Simulation summary

A substitutional gold impurity (Au_Ge) in germanium-I (at the measured lattice, charge -2, spin 1/2, about Cs symmetry, nucleus: Au with 4 Ge at 2.42 to 2.45 Å, part of the defect, 2.45 Å from the atom with the most spin) was studied in DFT-HSE06 (remark: transition-metal guests' couplings missed their lab check; sensitive to the k-mesh; rough, as it's sensitive to the k-mesh; the orbital term is left out, and may be large), where its ¹⁹⁷Au principal hyperfine coupling constant of smallest magnitude equals 5.96 MHz, its intermediate-magnitude principal value of the ¹⁹⁷Au hyperfine tensor equals -36.5 MHz, its largest-magnitude principal value of the ¹⁹⁷Au hyperfine tensor equals -41.0 MHz and its core contribution to the ¹⁹⁷Au Fermi-contact term (A1c) equals -8.59 MHz.